Calculated properties

When the (1 0 0) surface plane of Ca$_{4}$BiTe$_{2}$I [#139] (15.8 Å slab) is calculated with HSE06 hybrid DFT, the surface formation energy is 0.30 J/m2.

We ran PET-MAD-S 1.6+D3(BJ) (machine-learned potential) on HgZn$_{3}$S$_{4}$ [#38] and found that its ΔE$_{f}$ is -0.84 eV atom⁻¹.

When Ce$_{4}$Cu$_{3}$PtIn$_{2}$ [#38] is calculated with r2SCAN meta-GGA, the mean bond length at the Cu site for 9-fold coordination is 2.945 Å.

We ran DFT (PBEsol) on a neutral strontium-on-platinum antisite (SrPt) (5-fold site) in Sr$_{2}$RuPt$_{3}$Ge$_{4}$ [#115] (30-atom cell, chemical potentials of the pure elements) and found that its defect formation energy is 3.47 eV.

When oxygen replacing nitrogen (O$_{N}$) (next to 1 Nb, 3 Ta and 2 V) in Ta$_{2}$NbVN$_{4}$ [#25] (1 out of 16) is calculated with DFT (PBEsol), the DOS within ~0.4 eV of E$_{F}$ is 0.134 states/eV per atom.

When the neutral magnesium self-interstitial (Mg$_{i}$) in Mg$_{2}$Au$_{3}$Ag$_{4}$ [#12] (36-site supercell) is calculated with mBEEF, the DOS within ~0.4 eV of E$_{F}$ is 0.260 states/eV per atom.

When the (0 1 0) surface plane of Hf$_{4}$Zr$_{2}$CN$_{5}$ [#12] (4.8 Å slab) is calculated with r2SCAN meta-GGA, the DOS within ~0.2 eV of E$_{F}$ is 0.514 states/eV per atom.

We ran MVS on the (0001) surface plane of VPd$_{3}$ [#194] (6.6 Å slab) and found that its DOS within ~0.2 eV of E$_{F}$ is 1.059 states/eV per atom, its spin polarisation in the vicinity of the Fermi level is 67.52 % and its maximum site-projected spin moment is 2.084 Bohr magnetons.

We ran HSE06 hybrid DFT on palladium replacing cadmium (PdCd) in rock salt CdS [#225] (1 out of 27) (remark: doubtful: it includes the strain energy of another functional's geometry) and found that its substitution energy is 0.83 eV.

We ran DFT-LDA on a neutral In vacancy in Pt4InP [P4/mmm] (24-atom cell) and found that its DOS within ~0.4 eV of E$_{F}$ is 0.378 states/eV per atom.

We ran DFT (PBEsol) on Fe substituting for Au in AuAl [Pnma] (6.25% Fe) and found that its DOS within ~0.4 eV of E$_{F}$ is 0.265 states/eV per atom, its spin polarisation in the vicinity of the Fermi level is -13.04 % and its maximum site-projected spin moment is 1.260 Bohr magnetons.

When the neutral cobalt vacancy (VCo) (next to 2 Co, 4 Fe, 4 Ni and 2 Pt) in Fe$_{2}$Co$_{2}$PtNi$_{3}$ [#25] (32-site supercell) is calculated with DFT (PBEsol), the DOS within ~0.4 eV of E$_{F}$ is 0.897 states/eV per atom, the spin polarisation in the vicinity of the Fermi level is -44.77 %, the total spin magnetic moment of the cell is 43.22 Bohr magnetons and the maximum site-projected spin moment is 2.965 Bohr magnetons.

When boron replacing silicon (BSi) (site 3 of 5) in Sn$_{3}$Si$_{5}$Ge$_{8}$ [#6] (1 out of 10) is calculated with DFT (PBEsol), the computed HOMO-LUMO energy gap ΔE$_{HL}$ is 0.000 eV.

When a neutral Y vacancy in YAu4Sn [P4/mmm] (24-atom cell, from the pure elements) is calculated with r2SCAN+SOC, the defect formation energy is 3.98 eV.

When NiTe [I4/m] is calculated with r2SCAN meta-GGA, the unit-cell edge length a is 9.196 Å, the c-axis length is 3.783 Å, the density is 7.735 g/cm3, the mean nearest-neighbor separation is 2.546 Å and the min. internuclear distance is 2.546 Å. Experiment gives NiTe (NiAs type, P63/mmc) a density of 8.37 g/cm³ (powder, X-ray density).

We ran OFR2 on IrPdSi$_{2}$ [#26] and found that its computed band gap is 0.00 eV.